HSE06 on r2SCAN geometries predicts that an O atom (bonded to 1 Ga and 3 Zn; 2.77 Å from the defect) at interstitial H (charge -1; as H on metal; nearest metals In at 1.8 Å, Ga at 1.9 Å, Zn at 2.5 Å, Zn at 3.2 Å and In at 3.3 Å) in amorphous phase of In-Ga-Zn-O with 2:1:3 cation stoichiometry (remark: such values missed their lab check; a learned potential made the glass; usually not the lowest form at this charge; includes a lasting rearrangement of the glass) has a C_Q(¹⁷O) of 2.77 MHz.
HSE gives N_O + H near the interface of amorphous HfO2 on amorphous InGaZn4O7 (2.7 Å into the amorphous InGaZn4O7 from interface 1) (remark: one site in one model; one charge is only metastable; the passivant doesn't stay bonded at the defect; includes a wider rearrangement of the stack; an unsure charge correction; its depth differs with its charge; this method missed its lab check) an ε(+4/+3) − E_VBM, a-InGaZn4O7 of 4.18 eV.
PBEsol on HSE06 geometries predicts that the point defect Cr_Ti in rutile (TiO2) (charge -1, spin 3/2, about D2h symmetry, nucleus: Ti with 6 O at 1.93 to 2.02 Å, 3.54 Å from the atom with the most spin, mean of 4 alike) (remark: hardly checked against measurements for such a metal) has a ⁴⁷Ti isotropic hyperfine coupling constant of -0.52 MHz and an axial component of the ⁴⁷Ti hyperfine tensor, (A∥ − a_iso)/2 of -0.18 MHz.
HSE gives the (Vac_Ga + As_Ga) complex in zinc-blende GaAs (net spin 2 μB at charge +1 and 1 μB at charge 0) (remark: the same atoms are lower as another defect; the spin is unsure; the carrier changes its orbital on the way; from an extrapolated curve; such barriers missed their lab check, and real ones can be far lower) a nonradiative electron capture barrier in the Marcus approximation, charge state +1 before capture of 2.10 eV, a classical h⁺ capture barrier (CCD curve crossing, q_initial = 0) of 0.00 eV and a Marcus activation energy for hole capture by the defect in charge state 0 of 0.00 eV.
r2SCAN+rVV10 gives atomic N adsorbed on α-quartz SiO2(10-10) with 7.6 vicinal silanols per nm² (coverage 0.76 per nm², reacted: NH (with H from the surface, on O)) (remark: this method missed its lab check; other products may be lower) a reactive adsorption energy from the gas (negative if exothermic) of -1.54 eV.
harmonic transition-state theory on r2SCAN+rVV10//rev-vdW-DF2 gives the reaction CH3N(CH2)CH2* → CH3NCH2* + CH2* on Al/Cu-terminated θ-CuAl2(101) (remark: the same calculation in rev-vdW-DF2 missed its lab check on barriers) a base-10 logarithm of the forward reaction rate constant in s⁻¹ at 200 °C of 3.4, a base-10 logarithm of the forward reaction rate constant in s⁻¹ at 300 °C of 5.3, a base-10 logarithm of the forward reaction rate constant in s⁻¹ at 400 °C of 6.5 and a 300 °C reverse rate constant per site at unit coverages, log10(k/s⁻¹) of -0.2.
r2SCAN-D4//ωB97X-D3(BJ) predicts that the gas-phase proton-transfer reaction AlH(CH3)2 + PH3 → AlH(CH3)(PH2) + CH4 has an enthalpy change of the reaction at 298 K of -53.8 kJ mol⁻¹.
harmonic transition-state theory on optB88-vdW//rev-vdW-DF2 predicts that Si3H8* dissociation into SiH3SiH2SiH2* and H* on the Si-terminated (112) surface of tetragonal WSi2 with 6.4 preadsorbed Br atoms per nm² (1.24 nm² cell) (remark: the same calculation in rev-vdW-DF2 missed its lab check on clean surfaces' barriers; the surface itself rearranges; the layer has a lower arrangement that the search missed; the layer rearranges into a higher form than its reference, and a lower one may exist; the saddle is mainly another motion than the bond's breaking) has a base-10 logarithm of the forward reaction rate constant in s⁻¹ at 200 °C of -3.2, a base-10 logarithm of the forward reaction rate constant in s⁻¹ at 300 °C of -0.7 and a base-10 logarithm of the forward reaction rate constant in s⁻¹ at 400 °C of 1.1.
BEEF-vdW on rescaled rev-vdW-DF2 geometries gives the Al-terminated NiAl(100) slab with one F atom substituted for Al in its uppermost atomic plane (remark: the same calculation in rev-vdW-DF2 missed its lab check on pure metals; the clean slab may be magnetic; metastable, as the impurity lies over 1 eV lower away from the site) an E_f(F_Al) vs. HF(g) − 0.5 H2(g) and solid Al of 1.64 eV.
GGA-PBEsol predicts that O diffusion along the Ir(111)/β-Si3N4(0001) coincidence interface (matched at 25:3 surface cells, rotated by 30°, Si3N4 strained by 3.2% and 3.2%) (remark: the same calculation in r2SCAN missed its lab check; an idealized interface; metastable, as the host can rebuild around the defect; some host atoms leave their sites in the lowest form) has a relative energy of interstitial O, referenced to the most stable O state there of 0.02 eV.
r²SCAN predicts that a Ga atom (bonded to 5 O; to 4 O without the defect; 3.36 Å from the defect) at interstitial H (charge -1; as a hydroxyl; nearest metals Zn at 2.5 Å, In at 2.6 Å, In at 2.8 Å, In at 2.9 Å and In at 3.3 Å) in amorphous phase of In-Ga-Zn-O with 10:1:1 cation stoichiometry (remark: such values missed their lab check; a learned potential made the glass; it may ionize in a larger cell; metals trap two of the electrons, and in HSE06 such forms are almost never as stable as charge +1) has a C_Q (e²qQ/h) of ⁷¹Ga of -12.1 MHz and an electric-field-gradient (EFG) asymmetry η of 0.59.
HSE06+D3(BJ)//r2SCAN+rVV10 predicts that a 2-atom Ir cluster on bare Si(100), with buckled dimers (p(2×2)) (lowest form found, including any reaction with the surface) (remark: the same calculation in r2SCAN+rVV10 missed its lab check; may include a change of the surface itself; an atom lies within the surface; it reacts with the surface, and a lower structure may well be missing) has an Eb = [n E_adatom/slab − E_cluster/slab − (n − 1) E_slab]/n of 0.13 eV.
optB88-vdW//rev-vdW-DF2 gives the reaction ZrCpCl2* + AlH3Cl* → ZrHCpCl2* + AlH2Cl* on Al-terminated D023-ZrAl3(110) (remark: the same calculation in rev-vdW-DF2 missed its lab check) an energy barrier measured from the isolated adsorbed reactants of 1.00 eV.
HSE06-D3(BJ)//r2SCAN+rVV10 predicts that the reaction Sc* + 3 F* + 3 iPrOH(g) → Sc vacancy + Sc(OiPr)3(g) + 3 HF(g) at a top Sc atom (originally bonded to 5 F) on ScF3(100) at its fivefold site (1.62 nm² cell) (remark: r2SCAN+rVV10 missed its lab check on which materials etch; includes a rearrangement of the surface; the vacancy's form may be peculiar to r2SCAN+rVV10) has an energy of the overall reaction per atom removed of 7.28 eV.
r²SCAN gives (21-31) twin in hcp Ru doped with Pd at the boundary (substituting on the most open Ru site, one solute atom per 0.93 nm²) (remark: this method missed its lab check) a segregation energy relative to a substitutional site in bulk Ru (negative = favorable segregation) of -0.44 eV.
r²SCAN predicts that GaSb (F-43m) with Cd on 3.12% of the Ga sites (5.5×10²⁰ cm⁻³) (periodic array of neutral dopants, at the undoped r2SCAN+rVV10 lattice) has a mean lattice strain Δa/a on cell relaxation of 0.155 % and a linear lattice dilation per unit dopant density of 2.82 Å³.